Simulation summary

When rhombohedral ordered Ge0.25Si0.75 in R-3 (+1% biaxial strain in the (0001) plane) is calculated with r2SCAN meta-GGA, the strain normal to the (0001) plane is -0.411 %.

When trigonal CdMg2Te6Zn3 in P3m1 (+2.4% biaxial strain in the (0001) plane) is calculated with r2SCAN meta-GGA, the strain normal to the (0001) plane is -1.566 %.

We ran HSE06 hybrid DFT on rhombohedral Cd3Se7Zn4 in R3m (+1% biaxial strain in the (0001) plane) and found that its strain normal to the (0001) plane is -0.689 %.

When CdS in R3m (+0.75% biaxial strain in the (0001) plane) is calculated with HSE06 hybrid DFT, the strain normal to the (0001) plane is -0.664 %.

When trigonal Al3As2P in P3m1 (+2.4% biaxial strain in the (0001) plane) is calculated with r2SCAN meta-GGA, the strain normal to the (0001) plane is -1.121 %.

When Mg2SSe in R-3m (-3% biaxial strain in the (0001) plane) is calculated with r2SCAN meta-GGA, the strain normal to the (0001) plane is 1.550 %.

When trigonal Al2O9Sr3Ti in P-3m1 (-1% biaxial strain in the (0001) plane) is calculated with r2SCAN meta-GGA, the strain normal to the (0001) plane is 0.641 %.

We ran r2SCAN meta-GGA on rhombohedral Li7O6Ta in R3 (-2.4% biaxial strain in the (0001) plane) and found that its strain normal to the (0001) plane is 1.683 %.

When rhombohedral ordered In0.4Al0.6As0.6P0.4 in R3m (-1% biaxial strain in the (0001) plane) is calculated with r2SCAN meta-GGA, the strain normal to the (0001) plane is 0.534 %.

We ran r2SCAN+D3(BJ) on YHBr2 in P63/mmc (+2.4% biaxial strain in the (0001) plane) and found that its strain normal to the (0001) plane is -1.122 %.

We ran r2SCAN+rVV10 on rhombohedral GeInSbTe4 in R3m (-1% biaxial strain in the (0001) plane) and found that its strain normal to the (0001) plane is 1.069 %.

We ran r2SCAN meta-GGA on trigonal O2SeY2 in P-3m1 (+3.6% biaxial strain in the (0001) plane) and found that its strain normal to the (0001) plane is -2.504 %.

We ran r2SCAN+rVV10 on Mo2SSeTe2 in R3m (+1.2% biaxial strain in the (0001) plane) and found that its strain normal to the (0001) plane is -0.795 %.

We ran r2SCAN+D3(BJ) on 1T-S2Ta in P-3m1 (+2.4% biaxial strain in the (0001) plane) and found that its strain normal to the (0001) plane is -1.089 %.

When rhombohedral Ba2CdO6Te in R-3 (+1.2% biaxial strain in the (0001) plane) is calculated with r2SCAN meta-GGA, the strain normal to the (0001) plane is -0.969 %.

We ran r2SCAN meta-GGA on CdGaAsS in R3m (-1% biaxial strain in the (0001) plane) and found that its strain normal to the (0001) plane is 0.587 %.

When hexagonal GePdTi in P-62m (+2.4% biaxial strain in the (0001) plane) is calculated with r2SCAN meta-GGA, the strain normal to the (0001) plane is -3.224 %.

When InGa2AsSb2 in P3m1 (-3.6% biaxial strain in the (0001) plane) is calculated with r2SCAN meta-GGA, the strain normal to the (0001) plane is 1.901 %.

When Zn3In2O6 in R3m (-1.5% biaxial strain in the (0001) plane) is calculated with HSE06 hybrid DFT, the strain normal to the (0001) plane is 1.244 %.

When trigonal CNSi2Zr4 in P-3m1 (-2.25% biaxial strain in the (0001) plane) is calculated with r2SCAN meta-GGA, the strain normal to the (0001) plane is 1.927 %.

We ran r2SCAN meta-GGA on rhombohedral C2MgO6Sr in R-3 (+1% biaxial strain in the (0001) plane) and found that its strain normal to the (0001) plane is -1.174 %.

We ran HSE06 hybrid DFT on ilmenite-type MnNiO3 in R-3 (-2% biaxial strain in the (0001) plane) and found that its strain normal to the (0001) plane is 1.680 %.

We ran DFT (PBEsol) on CsNdS2 in P63/mmc (-1.5% biaxial strain in the (0001) plane) and found that its strain normal to the (0001) plane is 0.988 %.

We ran HSE06 hybrid DFT on CuInAl3GaO8 in R3m (-1% biaxial strain in the (0001) plane) and found that its strain normal to the (0001) plane is 0.711 %.

When LaCu2InO4 in P-3m1 (-3% biaxial strain in the (0001) plane) is calculated with HSE06 hybrid DFT, the strain normal to the (0001) plane is 2.118 %.

When rhombohedral GaS in R3m (+1.5% biaxial strain in the (0001) plane) is calculated with r2SCAN+D3(BJ), the strain normal to the (0001) plane is -0.735 %.

When rhombohedral AsIn5N2P2 in R3m (+1.6% biaxial strain in the (0001) plane) is calculated with r2SCAN meta-GGA, the strain normal to the (0001) plane is -0.977 %.

When trigonal CsF6GeLi in P312 (-1.5% biaxial strain in the (0001) plane) is calculated with HSE06 hybrid DFT, the strain normal to the (0001) plane is 0.926 %.

When rhombohedral ordered GaTe0.5Se0.5 in R3m (+3% biaxial strain in the (0001) plane) is calculated with HSE06+D3, the strain normal to the (0001) plane is -3.538 %.

When rhombohedral AlBN2 in R3m (+3% biaxial strain in the (0001) plane) is calculated with DFT (PBEsol), the strain normal to the (0001) plane is -0.889 %.

When rhombohedral GeLu2MgO6 in R3 (-1.2% biaxial strain in the (0001) plane) is calculated with r2SCAN meta-GGA, the strain normal to the (0001) plane is 1.055 %.

When SiGe3 in R3m (-1.5% biaxial strain in the (0001) plane) is calculated with r2SCAN meta-GGA, the strain normal to the (0001) plane is 0.530 %.